Simulation summary

Crystal	Symmetry	Method	Shortest interatomic distance involving Sb [Å]
beta-SbO$_2$	C2/c	PBEsol	1.992